According to r²SCAN, PtRhSnO₆ (P4₂nm, tetragonal) has a mean Bader charge (Pt) of 1.76 e, a mean Bader charge (Rh) of 1.68 e, a mean Bader charge (Sn) of 2.62 e and a mean Bader charge (O) of -1.01 e.
At the r²SCAN+U level, Ba4NdMn3O12 (R-3m) shows a mean Bader charge (Ba) of 1.61 e, a mean Bader charge (Nd) of 2.17 e, a mean Bader charge (Mn) of 1.97 e and a mean Bader charge (O) of -1.21 e.
According to r²SCAN+U, Y₂NiCoO₆ (P2₁/c, monoclinic) has a mean Bader charge (Y) of 2.25 e, a mean Bader charge (Ni) of 1.34 e, a mean Bader charge (Co) of 1.64 e and a mean Bader charge (O) of -1.25 e.
According to r²SCAN, Cs₄AgAuF (P2₁/m, monoclinic) has a mean Bader charge (Cs) of 0.70 e, a mean Bader charge (Ag) of -0.92 e, a mean Bader charge (Au) of -1.00 e and a mean Bader charge (F) of -0.89 e.